* CaPbHf$_{2}$O$_{6}$ (space group #44), neutral vacancy on the O sublattice (site 1 of 3), 40-atom supercell, referenced to the pure elements: BLYP (remark: doubtful: it includes the strain energy of another functional's geometry) formation energy 6.36 eV
* InGa$_{2}$N$_{2}$As (space group #156): GGA-PBEsol density of states within about 0.4 eV of the Fermi level 0.093 states/eV per atom
* Zr$_{3}$TiVN$_{5}$ (space group #44): MACE-MPA-0 (machine-learned potential) (remark: not the ground state) volume 11.2 Å³ per atom
* Ti2Al2Hf2C5 (space group R-3m), Si substituting for C (5-fold site), 1 in 15: DFT-LDA (remark: doubtful: it includes the strain energy of another functional's geometry) substitution energy 0.92 eV
* ordered Cd$_{0.25}$Hg$_{0.75}$S (space group #221): r²SCAN+rVV10 (remark: doubtful: the cell and its end members may not have kept one structure) energy of mixing from CdS and HgS in the Fm-3m structure 5.162 meV/atom
* ThSi2-type YSi$_{2}$ (space group #141), vanadium replacing Y, substitution level 1/10: r²SCAN density of states within about 0.4 eV of the Fermi level 0.441 states/eV per atom, net spin moment of the cell 0.044 μB, largest spin moment on one atom 0.027 μB
* BaPdSbO6 (11-20) (space group P312), 5.3 Å thick film: mBEEF work function 7.14 eV
* TaNb2Mo9 (space group Immm): optPBE-vdW density of states within about 0.4 eV of the Fermi level 0.547 states/eV per atom, energy of mixing from NbMo3 and TaMo3 in the Fm-3m structure -0.212 meV/atom
* RbK2Bi (11-20) (space group P-6m2), 12.4 Å thick film: HSE electron affinity 2.21 eV
* VBr2I (space group Cmcm): r²SCAN+D3(BJ) (remark: doubtful: the cells may be in different spin or electronic states, so their differences needn't come from the stated change) lattice constant a 11.26 Å, lattice constant b 6.979 Å, lattice constant c 6.256 Å
* TiMoCN (space group #164), neutral vacancy on the Ti sublattice (next to 6 N), 32-atom supercell, referenced to the pure elements: r²SCAN formation energy 2.57 eV
* AsSeCl (space group C2/m), sheet, 2 layers: r²SCAN electron affinity 4.83 eV
* L12 Fe$_{3}$Ga, Be replacing Fe, 4.17% Be doping: PBEsol+DMFT largest lasting moment of a d shell in the paramagnet 1.721 μB, largest instantaneous moment of a d shell 2.284 μB
* PtNiZn$_{3}$ (space group #15): GGA-PBEsol density of states within about 0.2 eV of the Fermi level 0.302 states/eV per atom
* CaSe2O5 (space group C2/c), (001) surface, 8.0 Å film: GGA-PBEsol surface energy 0.23 J/m²
* Sr$_{3}$Al$_{2}$O$_{6}$ (space group #139), S replacing O (next to 2 Al), substitution level 1/24: r²SCAN substitution energy 4.70 eV